Calculated properties

- Ti13Mn5Cu6O4 in Cm, No. 8: r²SCAN max. atomic moment 3.34 μ_B, magnetic polarization J 0.06 T, abs(P(E_F)) 4 %, energy of the lowest non-ferromagnetic order relative to the ferromagnetic state -42 meV per magnetic atom